First-principles data

B3LYP-D4/C-PCM with no outer waters predicts that [Hg(C2H8N2)(H2O)3]2+ in water (distorted square pyramidal, singlet, ligand bound by 2 amine N; ligand, in any protonation state: ethylenediamine) has a largest harmonic wavenumber of 3832 cm⁻¹.
r2SCAN with HSE06 band edges predicts that manganese on the germanium site (Mn_Ge) in GeSi3 (P-4m2, #115) (ordered phase of the alloy) (remark: such peaks were too low in GaN; this method missed its lab check on levels) has a peak emission energy Eem for hole capture at charge -1 (if radiative) of 0.59 eV.
PBEsol gives rutile TiO2 with 2 Ti replaced by Al and 1 oxygen vacancy in a supercell of 8 formula units (RuO2-clamped (110) epitaxial film, most stable arrangement identified, space group Cm) (remark: not checked against measurements) a lowest Γ-point optical phonon frequency (23-atom cell, no LO-TO splitting) of 58 cm⁻¹ and a maximum zone-center optical frequency ω_max for the 23-atom cell excluding LO-TO splitting of 843 cm⁻¹.
LC-ωPBE-D3(BJ)/SMD//B3LYP-D4 gives low-k OSG Si-O scission by HF2⁻(aq) with NH4⁺(aq) (cluster model Si(CH3)(OH)2-OSiH3) (3 additional explicit water molecules, 1 M preassociated etchant, associative pathway) (remark: this method missed its lab check) a ΔG‡ at 25 °C (maximum rise in G from the reactants or any prior minimum) of 75.5 kJ/mol and a per-bond log10 TST rate (rate in s⁻¹) for 1 M preassociated etchant at T = 25 °C of -0.4.
ωB97X-D3(BJ) gives gaseous Ir(PF3)⁻ (singlet, anion of: (trifluorophosphine)iridium) (remark: a ground state's spin is unsure) a zero point energy (ZPE) of 0.273 eV, a harmonic frequency of the softest vibrational mode of 215 cm⁻¹ and a largest harmonic wavenumber of 858 cm⁻¹.
PBEsol ΔSCF on r2SCAN+rVV10 geometries gives a C atom (bonded to O and Co; one of 2 alike) of intact adsorbed CoCp(CO)2 on amorphous Al2O3 with 7.2 OH per nm² (coverage 0.90 per nm²) (remark: its lab check passed, but had no case like this; one small patch, and a learned potential made the glass; the surface is metastable, as it has a lower form) an EB(C 1s) (adsorbate-free surface E_vac = 0, calibrated to one experimental line) of 292.90 eV.
LAK on r2SCAN geometries gives an O atom (bonded to 1 Ga and 2 Zn; 2.68 Å from the defect) at interstitial H (charge -1; as H on metal; nearest metals Ga at 1.6 Å, Zn at 2.5 Å, Ga at 2.7 Å, In at 2.9 Å and In at 3.3 Å) in a-In–Ga–Zn–O with cation ratio In:Ga:Zn = 1:4:1 (remark: such values missed their lab check; a learned potential made the glass; usually not the lowest form at this charge) a nuclear quadrupole coupling constant C_Q of ¹⁷O of 5.03 MHz.
PW6B95-D3(BJ)//ωB97X-D3(BJ) predicts that the vapor-phase conversion of InF3 and Zn(C2H5)2 into In(C2H5)F2 and Zn(C2H5)F by exchange of ligands (remark: not checked against measurements) has a ΔH_rxn at 298 K of -88.8 kJ/mol.